Calculated properties

Calculations on skutterudite IrSb₃ with DFT-PBEsol yield a unit-cell parameter a of 9.277 Å. As measured, it has a = 9.247 Å (skutterudite, polycrystal, Rietveld X-ray diffraction).